Calculated properties

Calculations on a (1 0 0)-oriented surface of cubic Al16Pt7Ti6 [Fm-3m] (4 Al termination above Ti) with r2SCAN meta-GGA yield a work function of 4.31 eV.

With r2SCAN meta-GGA, we obtain for a (0001)-oriented surface of trigonal Ba2In6Mg [P-3m1] (Ba termination above 3 In) a work function of 2.28 eV.

Calculations on a (1 0 0)-oriented surface of A15 AuV3 (V termination above V2Au) with r2SCAN meta-GGA yield a work function of 3.92 eV.

With r2SCAN meta-GGA, we obtain for a (0 0 1)-oriented surface of orthorhombic Cu2F5Ni [Cmcm] (Cu termination above F) a work function of 5.66 eV.

With r2SCAN meta-GGA, we obtain for the (0001) surface of Ba6Ru3O14 [P3] (ending in O over 3 Ba) a work function of 2.49 eV.

With r2SCAN+rVV10, we obtain for a (0 0 1)-oriented surface of monoclinic Cd2PSb3Sn2 [C2] (Cd termination above Sb) a work function of 4.80 eV.

Calculations on a (0 1 0)-oriented surface of monoclinic Sc4SiTe3 [P2/c] (2 Te termination above 2 Sc) with r2SCAN meta-GGA yield a work function of 3.49 eV.

Calculations on the (10-1) surface of FeGe2 [C2/m] (ending in Ge over Ge and Fe) with r2SCAN meta-GGA yield a work function of 4.62 eV.

Calculations on the (100) surface of Sr4BiPO [I4mm] (ending in Sr4BiPO over Sr4BiPO) with r2SCAN+rVV10 yield a work function of 2.81 eV.

Calculations on a (10-10)-oriented surface of hexagonal FeLu6Sb2 [P-62m] (Lu termination above Sb) with r2SCAN meta-GGA yield a work function of 3.20 eV.

With r2SCAN meta-GGA, we obtain for a (0 0 1)-oriented surface of tetragonal As2Mn3O2Sr2 [I4/mmm] (half a plane of Sr termination above As) a work function of 1.51 eV.

With r2SCAN meta-GGA, we obtain for a (1 1 0)-oriented surface of orthorhombic BiNb5 [Cmmm] (Bi termination above Nb) a work function of 4.25 eV.

With r2SCAN meta-GGA, we obtain for a (1 0 0)-oriented surface of cubic CCo3Sc [Pm-3m] (Co2C termination above ScCo) a work function of 4.78 eV.

Calculations on the (130) surface of Ti2Ge3Si [C2221] (ending in Ti2Ge3Si over Ti2Ge3Si) with r2SCAN meta-GGA yield a work function of 4.21 eV.

Calculations on the (111) surface of Co21Ge2B6 [Fm-3m] (ending in Ge over 3 B) with r2SCAN meta-GGA yield a work function of 5.19 eV.

Calculations on a (0 0 1)-oriented surface of monoclinic MnPt5 [C2/m] (MnPt2 termination above 3 Pt) with r2SCAN meta-GGA yield a work function of 5.22 eV.